compound & space group & system & theory & remark & result \\
\hline
WO₃ (tungsten trioxide) & No. 14 & manganese-on-tungsten substitution & r²SCAN with HSE06 band edges & a further charge may be stable; this method missed its lab check & upper limit of the stable charge-state range 1 e \\
the aqueous oxidation of the Ge-H bond of GeH(SiH3)2-H (a cluster model of SiGe) by HO2⁻ & - & 3 further explicit waters, etchant at 1 mol/L, one-step oxidation & PBE0-D3(BJ)/SMD//B3LYP-D4 & this method missed its lab check; the change with temperature is unreliable; ωB97M-V's barriers for Ge and SiGe are far above those from measured etch rates & log10 k (Eyring, per bond, k in s⁻¹, 80 °C, 1 M etchant) -4.5 \\
N₅Ta₄ & No. 87 & yttrium-on-tantalum substitution, element-rich limits at μ_i = μ_i(pure element) or where a vacancy formation energy reaches zero, other compounds neglected & PBEsol on r²SCAN geometries & not checked against measurements & heat of solution of bulk yttrium at the Ta-rich limit -0.06 eV; heat of solution of bulk yttrium at the N-rich limit -2.89 eV \\
bare (111)-oriented nickel surface & - & ordered monolayer of the thiol C11H25NS (R-SH → RS* + ½ H2, R = 11-aminoundecyl), surface density 5.5 molecules per nm², 2 in each cell & BEEF-vdW on rev-vdW-DF2 geometries & not checked against measurements & ΔE_rxn per molecule (vs uncoated surface + gas, negative if favourable) -1.93 eV; work function Φ of the uncoated substrate 5.28 eV \\
hexagonal La2O3 & P-3m1 & C on O's site, net spin 1 μB at charge +5 and 0 μB at charge +4, in a metastable form at charge +5 & DD-r²SCAN & it has rearranged away from the named sites; one charge is never the lowest (negative U); an unsure charge correction; the host also self-traps holes; such barriers missed their lab check, and real ones can be far lower & classical hole capture barrier at charge +4 from the configuration coordinate diagram 0.03 eV; nonradiative hole capture barrier in the Marcus approximation, charge state +4 before capture 0.04 eV \\
a-InGaZnO (In:Ga:Zn = 5:1:6) & - & Zn atom (bonded to 4 O; 3.74 Å from the defect) (the higher in coupling of 2 such) at interstitial H (charge -1; as a hydroxyl; nearest metals Zn at 2.5 Å, Zn at 2.6 Å, Ga at 2.7 Å, In at 2.7 Å and In at 2.8 Å) & HSE06 on r²SCAN geometries & such values missed their lab check; a learned potential made the glass; it may ionize in a larger cell; metals trap two of the electrons, and in HSE06 such forms are almost never as stable as charge +1; includes a lasting rearrangement of the glass & ⁶⁷Zn quadrupolar coupling constant C_Q 28.5 MHz \\
In₂O₃ (Ia-3) doped with bismuth to 4.8×10²⁰ cm⁻³ (1.56% of the indium sites) & - & periodically repeated neutral dopants, site with 6 O neighbors and point symmetry -3, r2SCAN lattice constants of the pristine host, no SOC & r2SCAN & not checked against measurements; another form is close in energy, and other methods may prefer it; one dopant per cell can't show mixed charge states & number of free carriers each dopant contributes to the host bands 0.00 \\
one S atom on a free-standing h-BN sheet one atomic layer thick with a hole made by removing one six-membered ring, its 6 edge atoms each bearing a single H & - & - & RPBE-D3(0) on r²SCAN+rVV10 geometries & barely checked against measurements; a lower state that displaces an atom of the sheet isn't counted & E(host) + E(free atom) − E(host + atom) at the lowest-energy site 1.16 eV; deepest-site energy with respect to the adsorbed atom on the undefected layer -0.44 eV \\
V_O near the a-La₂O₃/a-HfO₂ interface & - & interface 1, depth 3.2 Å into a-HfO₂, 4 hafnium neighbors & HSE06 & one site in one model; a metastable level; this method missed its lab check & energy of the vertical +1 → 0 charge transition level measured from the valence band edge of amorphous La₂O₃ 4.32 eV; E_relax after vertical transition (+1 → 0) 0.97 eV; energy of the vertical 0 → +1 charge transition level measured from the valence band edge of amorphous La₂O₃ 2.26 eV; E_relax after vertical transition (0 → +1) 1.09 eV; mass-weighted displacement ΔQ between charge states +1 and 0 4.3 amu^½ Å \\
a-InGaO (In:Ga = 1:5) & - & Ga atom (bonded to 5 O; 3.92 Å from the defect) at an O vacancy holding one H (charge -1; as H on metal; the missing O was bonded to 1 In and 2 Ga; nearest metals Ga at 1.4 Å, Ga at 1.6 Å, In at 2.4 Å, Ga at 2.9 Å and Ga at 3.4 Å) & LAK on r²SCAN geometries & such values missed their lab check; a learned potential made the glass; metals trap two of the electrons, and in HSE06 such forms are almost never as stable as charge +1 & C_Q(⁷¹Ga) -10.9 MHz \\
atomic nitrogen occupying a subsurface interstice of the stepped Mo(321) facet & - & N adlayer at 10.8 at./nm² (6 at./cell), most weakly held atom buried at its energetically preferred site no more than 2.15 Å down, rest of the layer still on the surface & rev-vdW-DF2 & this method missed its lab check on pure metals; metastable, as a structure with another adatom moved lies lower & energy relative to adsorbed N 0.64 eV \\
TiB2 & P6/mmm & interstitial F, under 1 bar each of HF and H2, if no compound forms & r2SCAN & not checked against measurements & log10 of the fluorine solubility (atoms per host atom) at 100 °C -93.0; log10 of the fluorine solubility (atoms per host atom) at 400 °C -53.8; log10 of the fluorine solubility (atoms per host atom) at 800 °C -35.5 \\
reaction 31 NiCp(NO)(g) + 31 SiHCl3(g) + 105 H2(g) → Ni31Si12(s) + 31 CpH(g) + 19 SiCl2(g) + 55 HCl(g) + 31 NH3(g) + 31 H2O(g) & - & - & optB88-vdW//rev-vdW-DF2 & this method missed its lab check, putting depositions too far uphill & electronic contribution to the reaction energy -45.49 eV; reaction free energy at 200 °C with each gas at 1 bar -42.18 eV; reaction free energy at 300 °C with each gas at 1 bar -44.53 eV; reaction free energy at 400 °C with each gas at 1 bar -46.56 eV \\
scission of surface-bound CH₃OH into surface-bound CH₃ and OH on Rh(211) predosed with Cl to 5.6 atoms/nm² & - & lateral cell area: 1.07 nm² & rev-vdW-DF2 & - & carbon-oxygen distance in the activated complex (bond being broken) 1.95 Å; abs(ν_imag) at the TS, rigid slab 508 cm-1; net adsorbate charge at the transition state from Bader analysis -0.08 e; zero-point energy correction to the forward activation energy -0.11 eV \\
MoS2 & P63/mmc & 2H polytype, in shear on (10-10) along [-12-10], other stresses relaxed & r²SCAN+rVV10 & - & lowest vibrational frequency of a small supercell strained 10.5% in shear (rigid translations removed, imaginary shown as negative) 0.80 THz; lowest vibrational frequency of a small supercell strained 14% in shear (rigid translations removed, imaginary shown as negative) 0.74 THz \\
reconstructed amorphous Al₂O₃ with F & - & one impact of a neutral 35 eV Ar atom, 0° incidence, targeted 0.1 Å from the highest atom, which is F, passing 0.07 Å from F 1.3 Å over the top and 0.98 Å from Al level with the top, 0 K slab & r2SCAN & not checked against measurements; one trajectory, not a mean; a learned potential made the glass & net impact-induced energy change after slab relaxation, counting departed species at rest and taking the unimpacted slab plus free projectile as zero 1.62 eV \\
Bi/Sc co-doped BaTiO₃ perovskite (4 Bi replacing Ba and 4 Sc replacing Ti per 8 f.u.) & - & one quasi-random supercell, relaxed to zero stress, SG Cc & LDA & not checked against measurements & calculated band gap 3.04 eV \\
gas-phase oxidative addition Ir(acac)(cod) + N2H4 → Ir(acac)(NH2)2(cod) & - & acac: acetylacetonate, cod: 1,5-cyclooctadiene & transition-state theory with Eckart tunneling on ωB97M-V//ωB97X-D3(BJ) & this method missed its lab check on rates; spin-contaminated; may be far slower at low pressure & log10 k_HPL at 100 °C (k in cm³/molecule/s) -40.9; log10 k_HPL at 200 °C (k in cm³/molecule/s) -35.4; log10 k_HPL at 300 °C (k in cm³/molecule/s) -31.7; log10 k_HPL at 400 °C (k in cm³/molecule/s) -29.1 \\
a single Co adatom on bare β-Si3N4(0001) & - & - & PBEsol & the same calculation in r2SCAN+rVV10 missed its lab check on barriers; the adatom is metastable, as it's lower once it enters or rearranges the surface; the surface is metastable, as it has a lower form & ΔE_hop, easy direction 1.710 eV \\
NiAl (nickel monoaluminide) & No. 221 & vacancy-mediated migration of calcium, on the Al sublattice, in a pair with one Al vacancy & r2SCAN & in the lowest pair an atom of Ni has filled the Al vacancy and left its own site empty & Bader charge on Ca in the most stable configuration 1.20 e; μ(Ca) in the lowest-energy state 0 μB; ΔV_rel (ground state) 5.3 Å^3; shortest Ca–Ni interatomic distance in the most stable configuration 2.56 Å; shortest Ca–Al interatomic distance in the most stable configuration 2.86 Å \\
cubic diamond (carbon) & - & Moᵢ diffusion, path: the lowest for long-range travel, charge 0 & r2SCAN & - & activation energy for migration 4.05 eV \\
Y_i in amorphous WSi₂ & - & starting positions at the largest voids, after relaxation, mean over sites & PBEsol on r²SCAN geometries & not checked against measurements; a learned potential made the glass & solution energy referenced to bulk Y -1.34 eV \\
the gas-phase ligand exchange W(CH3)6 + SiH2Cl2 → W(CH3)5Cl + SiH2ClCH3 & - & - & ωB97X-D3(BJ) & - & entropy of activation at 298 K and 1 bar (singlet pathway, from separated reactants) -207.4 J/(mol K); ZPVE term in the enthalpy barrier for the singlet channel with respect to infinitely separated reactants 12.5 kJ/mol \\
m-hafnium oxide & - & rhodium-on-hafnium substitution, charge -2, spin 1/2, about C1 symmetry, nucleus: O with 3 Hf at 2.10 to 2.21 Å and 1 Rh at 2.18 Å, 2.18 Å from the atom with the most spin & PBEsol on HSE06 geometries & - & ¹⁷O A_iso -19.3 MHz; anisotropic ¹⁷O hyperfine coupling constant b (A∥ = a + 2b) -2.45 MHz; ¹⁷O nuclear quadrupole coupling e²Qq/h -2.66 MHz; atomic spin population (Voronoi partitioning) 0.017 electrons \\